DFT results

[PBEsol] HfFeIr2Co2Al2 [#115]: DOS within ~0.4 eV of EF = 0.721 states/eV per atom, spin polarisation near the Fermi level = -37.68 %, maximum spin magnetic moment on a single atom = 2.926 Bohr magnetons
[vdW-DF3-opt1] 3R-NbS2: DOS within ~0.4 eV of EF = 0.717 states/eV per atom
[LAK] Ir2GaGe [#26], superlattice with 1/1 periodicity: DOS within ~0.4 eV of EF = 0.269 states/eV per atom
[WC] ZnInPO [#26]: DOS within ~0.4 eV of EF = 0.104 states/eV per atom
[r2SCAN] Sc3B [R-3m]: DOS within ~0.4 eV of EF = 1.445 states/eV per atom
[WC] Ta2MoFe [P4/mmm]: DOS within ~0.4 eV of EF = 0.714 states/eV per atom, spin polarisation near the Fermi level = 15.05 %, maximum spin magnetic moment on a single atom = 0.826 Bohr magnetons
[WC] NbWIr6 [#187], superlattice with 1/1 periodicity: DOS within ~0.4 eV of EF = 0.474 states/eV per atom
[TASK] LaCdSi [#109]: DOS within ~0.4 eV of EF = 0.456 states/eV per atom
[rVV10] Ba4Pt2CuAu [#160], superlattice with 1/1 periodicity: DOS within ~0.4 eV of EF = 0.728 states/eV per atom
[PBEsol] Ti3Pb [#223]: DOS within ~0.4 eV of EF = 1.473 states/eV per atom, spin polarisation near the Fermi level = 2.22 %, largest normal-mode wavenumber at the simulation cell's Brillouin-zone center = 308.8 cm⁻¹, maximum spin magnetic moment on a single atom = 0.129 Bohr magnetons
[AM05] V5Cr [#65]: DOS within ~0.4 eV of EF = 1.378 states/eV per atom
[WC] Mg2YAg [#216]: DOS within ~0.4 eV of EF = 0.629 states/eV per atom
[PBEsol+SOC] TiCuAu [P6/mmm], 2 + 2 superlattice: DOS within ~0.4 eV of EF = 0.737 states/eV per atom
[TM] Cr2Rh [#227]: DOS within ~0.4 eV of EF = 0.874 states/eV per atom
[r2SCAN] Zr4In2AlGa [Cmmm], 1 + 1 superlattice: DOS within ~0.4 eV of EF = 0.624 states/eV per atom
[PBEsol] Y2Ir3Ga [#166]: DOS within ~0.4 eV of EF = 0.641 states/eV per atom, shear modulus (VRH average) = 69.57 GPa, Hill-averaged Young's modulus = 184.8 GPa, single-crystal elastic constant C11 = 308.2 GPa, single-crystal elastic constant C12 = 110.5 GPa, single-crystal elastic constant C13 = 122.1 GPa